Simulation summary

At the PBEsol+SOC + Landauer transport level, the Σ11 (441)/(-2-25)[1-10] asymmetric tilt grain boundary in CsCl-type IrAl (remark: the same calculation in r2SCAN missed its lab check on pure metals' clean boundaries; may not be converged) shows a RA of 11.3 fΩ m², an average reflection probability R for electrons incident from the (441) grain of 77.4 %, an average reflection probability R for electrons incident from the (-2-25) grain of 77.8 % and a Landauer conductance per unit area of 0.06888 ×10¹⁵ S/m². According to LAK + Landauer transport, the asymmetric 27.8° grain boundary (2 -8 7)/(-10 4 1) (Σ13) in bcc Mo (remark: the same calculation in r2SCAN missed its lab check) has a RA of 1.00 fΩ m², an average reflection probability R for electrons incident from the (2 -8 7) grain of 52.6 %, an average reflection probability R for electrons incident from the (-10 4 1) grain of 54.4 % and a Landauer conductance per unit area of 0.5351 ×10¹⁵ S/m². At the PBEsol + Landauer transport level, the asymmetric 52.2° grain boundary (3 -4 0)/(2 -11 10) (Σ75) in L12 Al3Sc (remark: the same calculation in r2SCAN missed its lab check on pure metals' clean boundaries) shows a RA of 1.92 fΩ m², an average reflection probability R for electrons incident from the (3 -4 0) grain of 52.6 %, an average reflection probability R for electrons incident from the (2 -11 10) grain of 52.3 % and a Landauer conductance per unit area of 0.2732 ×10¹⁵ S/m². According to LAK + Landauer transport, the Σ85 (760)[001] symmetric tilt grain boundary in fcc Cu (remark: the same calculation in r2SCAN missed its lab check; a lower structure may exist; may depend on the cell's size) has a RA of 0.0469 fΩ m², a mean electron reflectance of 5.20 % and a Landauer conductance per unit area of 1.109 ×10¹⁵ S/m². According to r2SCAN + Landauer transport, the CsCl-type RuAl(110) / 4 atomic planes of hcp Ru(0001) / CsCl-type RuAl(110) junction (listed from the bottom up, matched at 5:10:5 surface cells, strained by up to 3.2%, close-packed rows parallel) (remark: this method missed its lab check on sharp joins of pure metals; an idealized interface; it has moments that may be an artifact) has a RA of 2.09 fΩ m², a mean electron reflectance of 74.0 % and a Landauer conductance per unit area of 0.3545 ×10¹⁵ S/m². At the PBEsol + Landauer transport level, the Mo/TiN/Mo sandwich with bcc (110) metal and a 11-plane, N-terminated B1 TiN(111) interlayer (listed from the bottom up, matched at 10:9:10 surface cells, strained by up to 0.9%, close-packed rows parallel) (remark: the same calculation in r2SCAN missed its lab check on sharp joins of pure metals; an idealized interface) shows a RA of 2.10 fΩ m², a mean electron reflectance of 71.5 % and a Landauer conductance per unit area of 0.3399 ×10¹⁵ S/m². According to r2SCAN + Landauer transport, the (121) TB in C54 TiSi<sub>2</sub> (with a the shortest axis and c the longest) (remark: this method missed its lab check on pure metals' clean boundaries) has a RA of 2.12 fΩ m², a mean electron reflectance of 57.3 % and a Landauer conductance per unit area of 0.2702 ×10¹⁵ S/m². According to r2SCAN + Landauer transport, the (22-43) twinning boundary in the WC-type phase of TaN (remark: this method missed its lab check on pure metals' clean boundaries; sensitive to the cell, as the crystal has few channels) has a RA of 231 fΩ m², a mean electron reflectance of 87.8 % and a Landauer conductance per unit area of 0.003801 ×10¹⁵ S/m². According to PBEsol + Landauer transport, the bcc W(110) / C11b WSi2(110) junction (listed from the bottom up, matched at 10:4 surface cells, strained by up to 0.5%, each crystal's close-packed rows turned from the last one's by 5°) (remark: the same calculation in r2SCAN missed its lab check on sharp joins of pure metals; an idealized interface; sensitive to the cell, as the crystal has few channels) has a RA of 9.86 fΩ m², a mean probability of electron backscattering into the lower W for incidence from that side of 92.0 %, a mean reflection probability, electrons incident from upper WSi<sub>2</sub> of 48.3 % and a Landauer conductance per unit area of 0.07113 ×10¹⁵ S/m². According to PBEsol+SOC + Landauer transport, the bcc W Σ3[1-10](22-1)/(001) ATGB (remark: the same calculation in r2SCAN missed its lab check) has a RA of 1.78 fΩ m², an average reflection probability R for electrons incident from the (22-1) grain of 57.7 %, an average reflection probability R for electrons incident from the (001) grain of 59.5 % and a Landauer conductance per unit area of 0.3301 ×10¹⁵ S/m². According to PBEsol + Landauer transport, the Σ17 (223)[1-10] symmetric tilt grain boundary in CsCl-type RhAl (remark: the same calculation in r2SCAN missed its lab check on pure metals' clean boundaries) has a RA of 2.95 fΩ m², a mean electron reflectance of 56.0 % and a Landauer conductance per unit area of 0.1900 ×10¹⁵ S/m². At the LAK + Landauer transport level, the bcc Mo(110) / Sc-terminated C15 Al2Sc(111) junction (listed from the bottom up, matched at 14:4 surface cells, strained by up to 1.9%, close-packed rows parallel) (remark: the same calculation in r2SCAN missed its lab check on sharp joins of pure metals; an idealized interface) shows a RA of 2.00 fΩ m², a mean probability of electron backscattering into the lower Mo for incidence from that side of 73.3 %, a mean reflection probability, electrons incident from upper Al<sub>2</sub>Sc of 45.7 % and a Landauer conductance per unit area of 0.2968 ×10¹⁵ S/m².